DFT results

| crystal | case | method | remark | result |
|---|---|---|---|---|
| the Σ7 (321)[-111] symmetric tilt grain boundary in bcc W | pulled along its normal at 0 K with the lateral lattice held, 60-site bicrystal 5.5 Å across at its narrowest with boundaries 13 Å apart, 450 eV cutoff | GGA-PBEsol | not checked against measurements; usually a few % past an instability | ideal tensile strength (maximum normal stress) 33.1 GPa |
| tmeda adsorbed on Si-terminated CoSi2(111) precovered with 2.7 Co per nm² | 1.12 nm² cell, tmeda: tetramethylethylenediamine | optB88-vdW//rev-vdW-DF2 | the same calculation in rev-vdW-DF2 missed its lab check on clean surfaces | adsorption energy E_ads (negative = bound) -2.35 eV; adsorption energy relative to that on the clean surface (positive = destabilized) -0.65 eV |
| CH2CHCHCH(ads) → CHCHCHCH(ads) + H(ads) on hexagonal MoSi2(10-11) (Si termination) | - | rev-vdW-DF2 | not checked against measurements | ΔE_r (each adsorbed species calculated separately) -0.10 eV |
| C2H5* → C2H4* + H* on the Si-terminated NbSi2(10-12) surface | - | optB88-vdW//rev-vdW-DF2 | the same calculation in rev-vdW-DF2 missed its lab check; the barrier may be too low, as DFT didn't follow the whole path | E_a from the adsorbed reactant 1.49 eV |
| bare Ru(0001) surface | bis(cyclopentadienyl)ruthenium adsorbed on a full inhibitor layer of bis(dimethylamino)dimethylsilane (bound by SiMe2(NMe2)2 → SiC6H17N2* + ½ H2; 1.9 per nm²), less one molecule per cell,, simulation cell cross-section 1.57 nm² | transition-state theory on optB88-vdW//r2SCAN+rVV10 | not checked against measurements; it binds more strongly between the inhibitors; rates may be too high at low temperature; with estimated vibrations | activation energy of non-dissociative desorption at 250 °C (Arrhenius) 1.05 eV; lg(k_des/s⁻¹), molecular desorption, T = 150 °C 3.8; lg(k_des/s⁻¹), molecular desorption, T = 250 °C 6.2; lg(k_des/s⁻¹), molecular desorption, T = 350 °C 7.8 |
| gas-phase dissociative ionization e⁻ + SnCl(NMe2) → Sn(NMe2) + Cl⁺ + 2 e⁻ | - | ωB97M-V//ωB97X-D3(BJ) | not checked against measurements | thermochemical onset at 0 K 17.12 eV |
| Ga2O3 in the amorphous state | O atom (bonded to 4 Ga; 3.07 Å from the defect) at interstitial H (charge +1; as a hydroxyl; nearest metals Ga at 2.5 Å, Ga at 2.6 Å, Ga at 2.9 Å, Ga at 3.0 Å and Ga at 3.3 Å) | HSE06 on r2SCAN geometries | such values missed their lab check; a learned potential made the glass | ¹⁷O quadrupole coupling C_Q (eQV_zz/h) 3.78 MHz |
| otherwise clean Si(001)-2×1, calculated in a cell of four dimers | reaction H* + H* → H2(g) (recombinative desorption) at neighbouring atoms of two dimers in one row (Si-H and Si-H), 1.18 nm² cell | HSE06-D3(BJ)//r2SCAN+rVV10 | not checked against measurements; a bare dimer is flat rather than buckled in some state; a state with two lone dangling bonds may have a lower, spin-polarized form | net reaction energy to the desorbed, separated products 1.86 eV; reaction energy to the adsorbed products, before desorption 2.09 eV |
| fluorinated monoclinic ZrO2(-111), with 18.0 F per nm² | etch step HBr(g) → Br (on 1 Zr) + H (on 1 O) (HBr splitting its H-Br bond, starting over Zr and O), supercell cross-section 1.33 nm² | HSE06-D3(BJ)//r2SCAN+rVV10 | the surface is metastable, as it has a lower form | calculated band gap of the thin slab before the reaction step, including surface states 5.85 eV; position of the slab's highest filled level prior to reaction, with the vacuum level set to zero -10.49 eV; lowest unoccupied level of the slab relative to the vacuum level before reaction -4.64 eV; calculated E_g of the thin slab at the TS, surface states included 4.00 eV |
| anatase TiO2 co-doped with 1 In and 1 V on Ti sites per 8 formula units | lowest arrangement found, stress-free, space group Cmm2, the ideal anatase cell's axes a ≤ b | GGA-PBEsol | not checked against measurements | lattice parameter along the a axis 3.692 angstrom; lattice parameter b 3.800 angstrom; unit cell parameter c 10.129 angstrom; V/Z 35.53 Å3 |
| C at the asymmetric 33.6° grain boundary (-2 -13 5)/(-3 -3 2) (Σ33) in bcc Mo | lowest arrangement found, 5.73 solute atoms per nm² | PBEsol + Landauer transport | the same calculation in r2SCAN missed its lab check on pure metals' clean boundaries; a lower structure may exist | Δγ_GB (specific resistance change from the clean GB) 0.189 fΩ m²; area-specific resistance 1.00 fΩ m²; electron reflection coefficient R (mean), (-2 -13 5) side incidence 56.1 %; electron reflection coefficient R (mean), (-3 -3 2) side incidence 55.3 %; ballistic Landauer conductance per unit area 0.5558 ×10¹⁵ S/m² |
| gaseous C6F6 | name: hexafluorobenzene | PBE0-D3(BJ)//ωB97X-D3(BJ) | - | first vertical ionization energy 9.97 eV; adiabatic ionization energy (AIE) 9.55 eV |
| N vacancy near the interface of Si3N4 on polar Al0.25Ga0.75N surfaces | 5.8 Å into the Al0.25Ga0.75N from interface 2 (N-face (000-1) Al0.25Ga0.75N against Si3N4), site bonded to 2 Al + 2 Ga | HSE | one site in one model; this method missed its lab check | ε_vert(+2→+1) − E_VBM(Al0.25Ga0.75N) 1.94 eV; E_rel (q: +2 → +1, after the vertical transition) 1.03 eV; ΔQ (+2/+1) 3.4 amu^½ Å |
| interstitial F in non-crystalline Ga-Zn oxide of metal ratio Ga:Zn = 2:1 | fluoride site at q = -1, F–Zn bond lengths 1.97, 2.03 and 2.48 Å, E_F at the CBM, referenced to ½F2 | HSE06 (relaxed in HSE06) | a learned potential made the glass; not checked against measurements; one site in one model | defect formation energy E^f[X^q] for q = -1 -3.67 eV |
| amorphous Al2O3 with 7.2 OH/nm² | reaction [C4H9O3P]H* + Ru(EtCp)2 → [C4H9O3P]Ru(EtCp)* + EtCpH (Ru(EtCp)2 = bis(ethylcyclopentadienyl)ruthenium) at a full inhibitor layer of butylphosphonic acid (bound by BuPO3H2 + OH* → PC4H10O3* + H2O; 5.4 per nm²), less one molecule per cell,, 10 Pa gas pressure, 1.11 nm² cell | transition-state theory on optB88-vdW//r2SCAN+rVV10 | not checked against measurements; one patch of a glass that a learned potential made; the reference layer relaxed to a lower form; the slab has a lower form; with estimated vibrations | Arrhenius activation energy for reaction from the adsorbed state (250 °C) 2.16 eV; log10[k(250 °C)/s⁻¹] for the adsorbed precursor state reacting -9.0; base-10 logarithm of the reverse rate coefficient in s⁻¹ at 250 °C 5.6; k_B T² d ln k_des/dT for the gaseous product at 250 °C 0.78 eV; base-10 logarithm of the product desorption rate constant in s⁻¹ at 250 °C 9.4; log10 of the reaction probability per impingement at T = 250 °C -17.4 |
| alpha-quartz silica | aluminum–arsenic defect pair (Al_Si–As_Si), charge 0, atom: As with 4 O at 1.64 to 1.70 Å, part of the defect | PBEsol ΔSCF on r2SCAN geometries | such values missed their lab check | As 3d core-level binding energy shift relative to substitutional As on the Si site in charge state +1 -1.21 eV |
| CCHCHCHC(ads) on Mo5Si3(110) with Si termination | - | rev-vdW-DF2 | - | minimum bond length from adsorbed-species carbon to surface silicon 1.86 angstrom; minimum bond length from adsorbed-species carbon to surface molybdenum 2.27 angstrom; d_max(C-C) within the adsorbate 1.45 angstrom; length of the longest C-H bond within the adsorbed species 1.10 angstrom |
| bare a-InGaZnO4 | C atom (bonded to O and Co, and to O of the surface) of intact adsorbed CoCp(CO)2, adsorption density 0.86 nm⁻² | r2SCAN ΔSCF on r2SCAN+rVV10 geometries | its lab check passed, but had no case like this; one small patch, and a learned potential made the glass; a bond of the surface opens; less sure, as electrons probably drifted into a level that the hole pulls down | E_B(C 1s) (adsorbate-free surface E_vac = 0, calibrated to one experimental line) 293.27 eV |
| gaseous Co(acac)⁺ | quartet, cation of: (acetylacetonato)cobalt | B2GP-PLYP-D3(BJ)//ωB97X-D3(BJ) | - | electronic spin-state splitting E_doublet − E_quartet 0.70 eV |
| pseudomorphic Al0.25Ga0.75As on GaAs(001) | Ga atom (bonded to 4 As at 2.45 Å; 2.1 Å into the GaAs from the interface) in a stack | PBEsol ΔSCF on HSE06 geometries | atoms' shifts narrowly missed their lab check; one small model of the interface; the alloy is an ordered stand-in | Ga 2p binding energy shift relative to the average inside the GaAs layer 0.00 eV; initial-state contribution to the Ga 2p core-level shift relative to the mean line inside the GaAs 0.00 eV; final-state term of ΔE_B(Ga 2p) relative to the mean line in the GaAs interior 0.00 eV |
| bare Pt(111) surface | inhibitor layer of (dimethylamino)trimethylsilane (bound by SiMe3(NMe2) → SiC5H14N* + ½ H2), simulation cell cross-section 1.67 nm² | rev-vdW-DF2//r2SCAN+rVV10 | r2SCAN+rVV10 missed its lab check on layers' densities and losses | saturation uptake per unit area, until sites run out or further molecules gain over 0.8 eV less than the first 1.8 molecules per nm² |
| gaseous NI | name: nitrogen monoiodide | ωB97M-V//ωB97X-D3(BJ) | not checked against measurements | vertical EA 1.05 eV; EA_ad (anion is a loosely bound fragment complex) 1.50 eV |
| a-SiCN:H (21 at.% H, Si46N32C26H28) | one N2 molecule, at the saddle point of the hop through one cell's limiting aperture, centered 1.21 Å from the closest atom of the undeformed glass, nearest contact N–H 1.93 Å | r2SCAN+rVV10 | the glass is a bond-switching model; for the intact gas, which may also react with the glass; the gas only turns or shifts at the saddle; the gas is partly an ion, which semilocal DFT favours | net Bader charge on the molecule -0.32 e; bond distance within the molecule 1.127 angstrom; maximum displacement d_max of any glass atom 2.08 angstrom; strain energy of the glass network 2.02 eV |
| pristine Rh(111) | N atom (bonded to 2 C and Si, and to Rh of the surface; one of 2 alike) of intact adsorbed SiH(NMe2)3, adsorption density 1.01 nm⁻² | RPBE ΔSCF on r2SCAN+rVV10 geometries | its lab check passed, but had no case like this; partly dissociated, with a bond stretched by over 18%; at best metastable, as a reacted form is lower | N 1s binding energy (referenced to the Fermi level, calibrated to one measured line) 398.24 eV |